Sr2Sc2Bi2As in I4/mmm, no. 139 / r²SCAN+rVV10 / V/N 31.0 Å^3/atom
LuFe6Sn6 in P6/mmm / r2SCAN / V/N 17.3 Å^3/atom
VSbO4 in P2_1/c, no. 14 / r2SCAN / V/N 11.0 Å^3/atom
Sc2N in I41/amd / r2SCAN / V/N 16.0 Å^3/atom